wurtzite AlN:Zr with 6.25% cation-site substitution and 2.08% of cation sites vacant for charge compensation, (0001) film at +1% biaxial strain, one quasi-random Al44Zr3N48 cell, single domain
functional: r2SCAN+rVV10
remark: this method missed its lab check
piezoelectric constant d33,f of a clamped film (along its normal): 7.65 pm/V

C (Fd-3m), interstitial C next to interstitial H, charge +1, Cs symmetry, atom: the defect's C, with 1 H and 3 C as neighbours
functional: DFT-r2SCAN
single-atom (Einstein) wavenumber (stiffest axis, with all other atoms held): 1474 cm-1
single-atom (Einstein) wavenumber (middle axis, with all other atoms held): 1255 cm-1
single-atom (Einstein) wavenumber (softest axis, with all other atoms held): 1068 cm-1

vapor-phase conversion of SiCl(CH3)3 and SiH3 into Si(CH3)3 and SiH3Cl by an abstraction mechanism
functional: ωB97M-V//ωB97X-D3(BJ)
reaction enthalpy at 298 K: 41.8 kJ/mol
Gibbs energy of reaction at 100 °C and 1 bar: 38.7 kJ/mol
Gibbs energy of reaction at 200 °C and 1 bar: 38.0 kJ/mol
Gibbs energy of reaction at 300 °C and 1 bar: 37.5 kJ/mol
Gibbs energy of reaction at 400 °C and 1 bar: 37.0 kJ/mol

α-quartz SiO2 (P3221), C on O's site next to C on O's site, charge -1, spin 1/2, about C1 symmetry, nucleus: Si with 3 O at 1.63 to 1.66 Å and 1 C at 1.81 Å, 1.81 Å from the atom with the most spin
functional: DD-PBE0 on HSE06 geometries
net spin on the atom (in its Voronoi cell): 0.044 electrons

gaseous SnH2(NMe2)2, name: bis(dimethylamido)dihydridotin
functional: binary-encounter-Bethe (BEB) theory on Hartree-Fock orbitals with an ωB97M-V threshold
remark: not checked against measurements
total electron-impact ionization cross section at 8 eV: 0.0174 Å²
total electron-impact ionization cross section at 10 eV: 0.502 Å²
total electron-impact ionization cross section at 12 eV: 1.17 Å²
total electron-impact ionization cross section at 15 eV: 2.94 Å²
total electron-impact ionization cross section at 20 eV: 7.26 Å²
total electron-impact ionization cross section at 30 eV: 13.8 Å²

gaseous SnFI3, name: fluorotriiodotin
functional: binary-encounter-Bethe (BEB) theory on Hartree-Fock orbitals with an ωB97M-V threshold
remark: not checked against measurements
peak total electron-impact ionization cross section: 18.3 Å²
electron energy at the peak of the ionization cross section: 60 eV

B3 AlSb, vacancy on the Al sublattice, charge -3, no free-carrier scattering, 1e20 defects/cm³
functional: HSE06 (partly with r2SCAN force constants) + T-matrix and Boltzmann transport
remark: the same calculation in r2SCAN missed its lab check on dopants that give free carriers; the defect's scattering is probably a little low; the change in the bonds probably reaches beyond the atoms calculated; from a small supercell, whose images affect the defect strongly; a lower structure may have been missed; this charge state may not be the stable one
mean phonon-defect scattering rate (0.5 THz): 0.20 ns⁻¹
mean phonon-defect scattering rate (1 THz): 4.5 ns⁻¹
mean phonon-defect scattering rate (1.5 THz): 47 ns⁻¹
mean phonon-defect scattering rate (2 THz): 91 ns⁻¹
mean phonon-defect scattering rate (3 THz): 73 ns⁻¹

Se + In system (two neutral atoms in free space), lowest electronic state found, relative to the separate atoms
functional: scalar-relativistic MP2
remark: not checked against measurements
interaction energy (0.45 Å apart): 3392.7 eV
interaction energy (0.5 Å apart): 2430.6 eV
interaction energy (0.6 Å apart): 1358.4 eV
interaction energy (0.7 Å apart): 816.3 eV
interaction energy (0.8 Å apart): 501.4 eV
interaction energy (0.9 Å apart): 305.7 eV

single Ru adatom on bare rutile TiO2(110), unreacted with the surface
functional: r2SCAN+rVV10
remark: this method missed its lab check; depends on the slab's thickness
binding energy against the free atom (positive if bound): 2.50 eV

single W dopant replacing a host atom 1.8 Å under the Cu(100) surface
functional: BEEF-vdW on rescaled rev-vdW-DF2 geometries
remark: the same calculation in rev-vdW-DF2 missed its lab check on pure metals
substitution energy (W taken from solid W, Cu returned to solid Cu): 2.16 eV
segregation energy (from the like site 5.4 Å deep, negative if this site is favored): 0.03 eV

Si (Fd-3m), (111) cleavage through a layer of substitutional As on Si sites, 1.95 As per nm² or 1 per 4 primitive cells of the plane, neutral cell, cut between atomic planes 2.36 Å apart
functional: HSE06 on r2SCAN geometries
remark: not checked against measurements; may depend on the slab's thickness; less certain, as the guest may lift the face's reconstruction
change in the relaxed work of separation per As atom (its segregation energy from the crystal to the new surface, negative if it embrittles): -1.70 eV
relative change in the relaxed work of separation (from the pure crystal's): -17.4 %
relaxed work of separation (both faces together): 2.53 J/m²

Te-doped Si3Ge (P-4m2, 6.25% of Ge sites substituted, 7.5×10²⁰ cm⁻³), ordered alloy, periodic array of neutral dopants, at the undoped r2SCAN lattice, no spin-orbit coupling
functional: HSE06 on r2SCAN geometries
remark: not checked against measurements
Fermi level above the conduction band edge (undoped host with as many electrons in rigid bands): 0.540 eV
density of states at the Fermi level (undoped host with as many electrons in rigid bands): 6.8e+21 per eV per cm³

zinc-blende GaAs (F-43m), vacancy-N pair (V_Ga–N_As), charge -2, spin 1/2, about C1 symmetry, nucleus: As with 4 Ga at 2.45 to 2.50 Å, 4.16 Å from the atom with the most spin
functional: r2SCAN on HSE06 geometries
remark: the isotropic part lacks core polarization; in a test radical the isotropic part was over 25% off the all-electron value
isotropic ⁷⁵As hyperfine coupling a: 28.5 MHz
axial ⁷⁵As hyperfine coupling b (A∥ = a + 2b): 16.7 MHz

acid–base equilibrium [AuCl(H2O)3]²⁺ ⇌ H⁺ + [AuCl(OH)(H2O)2]⁺ in aqueous medium
functional: ωB97M-V/SMD//B3LYP-D4 with no outer waters and a literature proton hydration energy
remark: this method missed its lab check; the method's mean absolute error on like measurements is 4.1 log units
pKa at 25 °C: -16.1
standard Gibbs energy of reaction at 25 °C: -91.9 kJ/mol

TaSi2 (P6222), Mo-on-Ta substitution (Mo_Ta)
functional: DFT-r2SCAN
Bader charge of Mo: 0.27 e
magnetic moment of Mo: 0.0 μB
relaxation volume: -3.1 Å³
shortest Mo-Si distance: 2.58 Å
shortest Mo-Ta distance: 3.26 Å

rutile TiO2 with 1 Mg_Ti and 2 H_i per 16-f.u. cell, lowest arrangement found, stress-free, space group P-1, the ideal rutile cell's axes a ≤ b
functional: PBEsol on r2SCAN+rVV10 geometries
remark: not checked against measurements; the rutile cell can't hold a distortion that may lower it
mean Born effective charge of O along a: -2.83 e
mean Born effective charge of O along b: -2.90 e
mean Born effective charge of O along c: -3.51 e
mean Born effective charge of H along a: 0.72 e
mean Born effective charge of H along b: 0.61 e
mean Born effective charge of H along c: 0.48 e

gas-phase electron-impact dissociative ionization e + TaO(OH)3 → TaO(OH)2⁺ + OH + 2e
functional: B2GP-PLYP-D3(BJ)//ωB97X-D3(BJ)
remark: not checked against measurements
thermochemical threshold energy at 0 K: 13.22 eV

bare TiN(100), tricarbonyl(cycloheptatriene)molybdenum adsorbed on a full inhibitor layer of butanethiol (bound by BuSH → C4H9S* + ½ H2; 5.6 per nm²), 1.78 nm² cell
functional: transition-state theory on optB88-vdW//r2SCAN+rVV10
remark: not checked against measurements; its electronic state is in doubt; the reference layer relaxed to a lower form; with estimated vibrations
log10 of the rate constant of molecular desorption in s⁻¹ (150 °C): 12.2

Ru4Al13 (C2/m)
functional: optB88-vdW//rev-vdW-DF2
harmonic enthalpy of formation at 298 K: -0.530 eV/atom

rhombohedral InSe, interstitial F (F_i)
functional: DFT-HSE06
remark: a lower state may be missing; this method missed its lab check
highest stable charge: 0.00 e
lowest stable charge: -1 e

monoclinic HfO2 (P21/c), N on O's site next to interstitial H, charge 0, at a 3-fold site of O, C1 symmetry
functional: PBEsol at r2SCAN's lattice
distance H···O (to the nearest acceptor that the defect's H faces): 2.106 Å
bond length N-H (at the defect): 1.039 Å

F on O's site in amorphous In-Zn oxide (In:Zn = 1:2), at an O site originally bonded to Zn at 1.88 Å, Zn at 1.92 Å, Zn at 1.94 Å, Zn at 2.12 Å
functional: DFT-r2SCAN
remark: a learned potential made the glass; not checked against measurements; one site in one model
reaction energy of filling the O vacancy (negative if favourable) (from ½F2, charge 0 when empty and +1 when filled, Fermi level at the conduction band minimum): -4.97 eV
reaction energy of filling the O vacancy (negative if favourable) (from ½F2, charge +2 when empty and +1 when filled, Fermi level at the conduction band minimum): -3.92 eV

dissociative electron ionisation of an isolated AlClI molecule giving neutral AlCl, I⁺ and 2 outgoing electrons
functional: ωB97M-V//ωB97X-D3(BJ)
remark: not checked against measurements
thermochemical threshold energy at 0 K: 11.66 eV

Ge (Fd-3m), Frank partial bounding an intrinsic stacking fault, Burgers vector 1/3⟨111⟩, line along ⟨110⟩, fault plane (111), core structure: 5/7 ring, with every atom fourfold, dipole array with cores 17 Å apart
functional: HSE06 on r2SCAN geometries
remark: not checked against measurements; the cell has little or no gap, so it may not be converged
line energy (core, elastic and stacking fault parts): 0.999 eV/Å